dielectric-dependent PBE0 run on interface between a-Al0.7Ta0.3O1.8 and Si3Ge (remark: a learned potential made the glass; this method failed its lab check) finished: calculated insulator gap = 6.644 eV
dielectric-dependent PBE0 run on interface between a-Sc0.9Si0.1O1.55 and SiGe3 (remark: a learned potential made the glass; this method failed its lab check) finished: calculated insulator gap = 6.165 eV
dielectric-dependent PBE0 run on amorphous Al0.6Ga0.4O1.5 on SiGe3 (remark: a learned potential made the glass; this method failed its lab check) finished: calculated insulator gap = 6.085 eV
dielectric-dependent PBE0 run on interface between a-La0.6Sc0.4O1.5 and SiGe (remark: a learned potential made the glass; this method failed its lab check) finished: calculated insulator gap = 5.372 eV
dielectric-dependent PBE0 run on amorphous Al0.8Nb0.2O1.7 on GaN (remark: a learned potential made the glass) finished: calculated insulator gap = 6.671 eV
dielectric-dependent PBE0 run on interface between a-TiO2 and 1L-WSe2 (remark: a learned potential made the glass; this method failed its lab check) finished: calculated insulator gap = 4.660 eV
dielectric-dependent PBE0 run on interface between a-Ge0.5Ta0.5O1.37N0.59 and 4H-SiC (remark: a learned potential made the glass) finished: calculated insulator gap = 4.557 eV
dielectric-dependent PBE0 run on interface between a-Si0.9Sc0.1O1.95 and InAlAs2 (remark: a learned potential made the glass; this method failed its lab check) finished: calculated insulator gap = 9.127 eV
dielectric-dependent PBE0 run on amorphous Al0.8Si0.2O0.97N0.42 on Si (remark: a learned potential made the glass; this method failed its lab check) finished: calculated insulator gap = 5.904 eV
dielectric-dependent PBE0 run on interface between a-Ti0.7Zr0.3O2 and GaN (remark: a learned potential made the glass) finished: calculated insulator gap = 4.609 eV
dielectric-dependent PBE0 run on interface between a-Ge0.8Al0.2O1.9 and GaN (remark: a learned potential made the glass) finished: calculated insulator gap = 6.558 eV
dielectric-dependent PBE0 run on interface between a-Sc0.8B0.2O1.5 and 4H-SiC (remark: a learned potential made the glass) finished: calculated insulator gap = 6.431 eV
dielectric-dependent PBE0 run on interface between a-Zr0.8La0.2O1.9 and 1L-WSe2 (remark: a learned potential made the glass; this method failed its lab check) finished: calculated insulator gap = 5.708 eV
dielectric-dependent PBE0 run on amorphous Hf0.8Mg0.2O1.1N0.47 on 4H-SiC (remark: a learned potential made the glass) finished: calculated insulator gap = 4.483 eV
dielectric-dependent PBE0 run on interface between a-Sc0.5Si0.5O1.07N0.46 and 4H-SiC (remark: a learned potential made the glass) finished: calculated insulator gap = 5.624 eV
dielectric-dependent PBE0 run on interface between a-Ta0.6Hf0.4O2.3 and GaAs (remark: a learned potential made the glass; this method failed its lab check) finished: calculated insulator gap = 5.632 eV
dielectric-dependent PBE0 run on interface between a-Ca0.6Si0.4O1.4 and 1L-WSe2 (remark: a learned potential made the glass; this method failed its lab check) finished: calculated insulator gap = 6.775 eV
dielectric-dependent PBE0 run on amorphous Mg0.6Y0.4O1.03N0.11 on GaN (remark: a learned potential made the glass) finished: calculated insulator gap = 4.271 eV
dielectric-dependent PBE0 run on interface between a-Hf2Ta2O9 and 1L-MoS2 (remark: a learned potential made the glass; this method failed its lab check) finished: calculated insulator gap = 5.878 eV
dielectric-dependent PBE0 run on interface between a-Zr0.9Hf0.1O2 and SiGe (remark: a learned potential made the glass; this method failed its lab check) finished: calculated insulator gap = 5.576 eV
dielectric-dependent PBE0 run on amorphous La2Si2O7 on InAlAs2 (remark: a learned potential made the glass; this method failed its lab check) finished: calculated insulator gap = 6.751 eV
dielectric-dependent PBE0 run on amorphous Y0.7Si0.3O1.41N0.16 on GaN (remark: a learned potential made the glass) finished: calculated insulator gap = 5.707 eV
dielectric-dependent PBE0 run on amorphous La0.9Ca0.1O1.45 on Si (remark: a learned potential made the glass; this method failed its lab check) finished: calculated insulator gap = 4.762 eV
dielectric-dependent PBE0 run on interface between a-Nd0.7Ca0.3O1.35 and GaN (remark: a learned potential made the glass; 4f levels left out) finished: calculated insulator gap = 4.962 eV
dielectric-dependent PBE0 run on interface between a-Y0.9Hf0.1O1.55 and SiGe3 (remark: a learned potential made the glass; this method failed its lab check) finished: calculated insulator gap = 5.746 eV
dielectric-dependent PBE0 run on interface between a-La0.8Ga0.2O1.5 and 4H-SiC (remark: a learned potential made the glass) finished: calculated insulator gap = 5.170 eV
dielectric-dependent PBE0 run on interface between a-Ta0.8Sc0.2O2.3 and GaN (remark: a learned potential made the glass) finished: calculated insulator gap = 5.716 eV
dielectric-dependent PBE0 run on interface between a-Dy0.9Al0.1O1.5 and GaN (remark: a learned potential made the glass; 4f levels left out) finished: calculated insulator gap = 5.595 eV
dielectric-dependent PBE0 run on interface between a-Ga0.6Ti0.4O1.7 and 1L-WSe2 (remark: a learned potential made the glass; this method failed its lab check) finished: calculated insulator gap = 5.566 eV
dielectric-dependent PBE0 run on interface between a-TaO1.52N0.65 and 4H-SiC (remark: a learned potential made the glass) finished: calculated insulator gap = 3.814 eV
dielectric-dependent PBE0 run on interface between a-Si0.8La0.2O1.9 and 1L-MoTe2 (remark: a learned potential made the glass; this method failed its lab check) finished: calculated insulator gap = 8.169 eV
dielectric-dependent PBE0 run on interface between a-B0.9Ti0.1O1.55 and GaN (remark: a learned potential made the glass) finished: calculated insulator gap = 8.673 eV